Calculated properties

crystal	space group	case	theory	result
Cs2Tl2Br3F3	R3m	-	WC	mean electron effective mass 0.49 electron masses
rhombohedral KNbO3	-	ε_biax = +2% in the (0001) plane, all other strains zero	PBEsol	energy relative to the unstrained cell 10.46 meV/atom; mean in-plane stress, positive in tension 6.140 GPa